DFT results

1. m-ZrO2, vacancy on the oxygen sublattice, charge +1, spin 1/2, on the O site with 3 Zr at a mean 2.09 Å, about C1 symmetry, nucleus: Zr with 6 O at 2.04 to 2.26 Å, with the most spin: r2SCAN on HSE06 geometries (remark: not checked against measurements) quadrupole coupling eQVzz/h of ⁹¹Zr -54.6 MHz
2. HfZrO4 [Pc], Si on Hf's site, polar orthorhombic phase, Hf and Zr in alternate (001) planes, charge -1, spin 1/2, about C1 symmetry, nucleus: Zr with 7 O at 2.09 to 2.29 Å, 3.34 Å from the atom with the most spin: PBEsol on HSE06 geometries quadrupole coupling eQVzz/h of ⁹¹Zr 19.2 MHz, net spin on the atom (in its Voronoi cell) 0.007 electrons